Computed values

compound  system  method  remark  pre-reaction adsorption energy, negative for a bound state [eV]  reaction energy from the separated reactants to the product [eV]
bare Ni(100)  etch step CF4(g) → CF3 (on 3 Ni) + F (on 2 Ni) (CF4 breaking its C-F bond), 0.96 nm² cell  RPBE//r2SCAN+rVV10  not checked against measurements  0.16  0.29